At the r2SCAN+rVV10 with HSE06 band edges level, a CuInO2(01-12)/FeAs2(010) stack shows a valence offset (film less substrate) of -0.59 eV and a conduction offset (film less substrate) of -0.22 eV. At the r2SCAN+rVV10 with HSE06 band edges level, a 4H SiC(11-20)/monoclinic HfZrO4(001) [ferroelectric hafnia (100)] stack shows a valence offset (film less substrate) of 2.92 eV and a conduction offset (film less substrate) of 0.34 eV. At the r2SCAN+rVV10 with HSE06 band edges level, Fm-3m NiO(100) on Cmcm SnSe(010) shows a valence offset (film less substrate) of -1.08 eV and a conduction offset (film less substrate) of 3.06 eV. According to r2SCAN+rVV10 with HSE06 band edges, a MgSiAs2(001)/AlAs(100) stack, coincidence cell 2 (remark: not checked against measurements) has a valence offset (film less substrate) of 0.27 eV and a conduction offset (film less substrate) of 0.04 eV. At the r2SCAN+rVV10 with HSE06 band edges level, Fm-3m RaF2(110) on R-3 Ba2BiSbO6(10-14) shows a valence offset (film less substrate) of -3.84 eV and a conduction offset (film less substrate) of 1.26 eV. According to r2SCAN+rVV10 with HSE06 band edges, a PrScO3(001)/TlF(001) stack (remark: 4f levels left out) has a valence offset (film less substrate) of 0.02 eV and a conduction offset (film less substrate) of 2.59 eV. At the r2SCAN+rVV10 with HSE06 band edges level, a PbS(111)/GaGeTe(0001) stack shows a valence offset (film less substrate) of 0.53 eV. According to r2SCAN+rVV10 with HSE06 band edges, a hexagonal BN(0001)/LiNbO2(0001) stack has a valence offset (film less substrate) of -5.08 eV and a conduction offset (film less substrate) of -1.92 eV. According to r2SCAN+rVV10 with HSE06 band edges, a CaPtF6(01-12)/AgAlTe2(101) stack has a valence offset (film less substrate) of -3.07 eV and a conduction offset (film less substrate) of -0.39 eV. According to r2SCAN+rVV10 with HSE06 band edges, a ThOS(001)/hexagonal CdS(10-10) stack has a valence offset (film less substrate) of -0.17 eV and a conduction offset (film less substrate) of -0.51 eV. At the r2SCAN+rVV10 with HSE06 band edges level, a CuAlTe2(110)/BAs(110) stack shows a valence offset (film less substrate) of -0.33 eV and a conduction offset (film less substrate) of 0.02 eV. According to r2SCAN+rVV10 with HSE06 band edges, a BaSi2O5(100)/GaO2H(100) stack has a valence offset (film less substrate) of 1.79 eV and a conduction offset (film less substrate) of 2.95 eV. According to r2SCAN+rVV10 with dielectric-dependent hybrid r2SCAN band edges, Fd-3m Si(111) on Fd-3m Ge(111) (remark: not checked against measurements) has a valence offset (film less substrate) of -0.89 eV and a conduction offset (film less substrate) of -0.39 eV. When the interface of Si with Ge is measured, the valence band offset is 0.17 eV (Ge's edge is the higher, Si overlayer on f substrate, photoemission) and the conduction band offset is 0.15 eV (in size, n-N isotype heterojunction, C-V intercept). At the r2SCAN+rVV10 with dielectric-dependent hybrid r2SCAN band edges level, an AgInS2(103)/AgAlSe2(103) stack, coincidence cell 4 (remark: not checked against measurements) shows a valence offset (film less substrate) of 0.01 eV and a conduction offset (film less substrate) of -1.02 eV. At the r2SCAN+rVV10 with HSE06 band edges level, 4H SiC(11-20) on Pnna GeAsSe(001) shows a valence offset (film less substrate) of 0.19 eV and a conduction offset (film less substrate) of 1.05 eV. According to r2SCAN+rVV10 with HSE06 band edges, a GdTaO4(001)/orthorhombic BaTiO3(010) stack (remark: 4f levels left out) has a valence offset (film less substrate) of -0.72 eV and a conduction offset (film less substrate) of 1.37 eV. At the r2SCAN+rVV10 with HSE06 band edges level, an Y2Si2O7(110)/AlAs(110) stack shows a valence offset (film less substrate) of -3.47 eV and a conduction offset (film less substrate) of 1.17 eV. At the r2SCAN+rVV10 level, a CdSnP2(100)/InP(100) stack, coincidence cell 2 (remark: not checked against measurements) shows a valence offset (film less substrate) of 0.06 eV and a conduction offset (film less substrate) of -0.15 eV. At the r2SCAN+rVV10 with HSE06 band edges level, C2/c ZnSiO3(100) on R-3m Bi2Se3(0001) shows a valence offset (film less substrate) of -0.99 eV. At the r2SCAN+rVV10 with HSE06 band edges level, F-43m GaSb(100) on F-43m InAs(100), fit 3 shows a valence offset (film less substrate) of 0.57 eV. Measurements on the interface of GaSb with InAs find a valence band offset of 0.51 eV (GaSb's edge is the higher). According to r2SCAN+rVV10 with HSE06 band edges, P63mc InN(0001)A on R-3m Bi2Se3(0001) has a valence offset (film less substrate) of -0.68 eV. According to r2SCAN+rVV10 with HSE06 band edges, a TiO2(112) [I41/amd]/Ho2O3(100) stack (remark: 4f levels left out) has a valence offset (film less substrate) of -0.53 eV and a conduction offset (film less substrate) of -2.47 eV. At the r2SCAN+rVV10 with HSE06 band edges level, P4/nmm PrSF(001) on P4/nmm LaOF(001) (remark: 4f levels left out) shows a valence offset (film less substrate) of 1.07 eV and a conduction offset (film less substrate) of -3.25 eV. At the r2SCAN+rVV10 with HSE06 band edges level, a cubic CdSe(110)/CaCrO4(101) stack shows a valence offset (film less substrate) of 1.73 eV and a conduction offset (film less substrate) of -0.43 eV.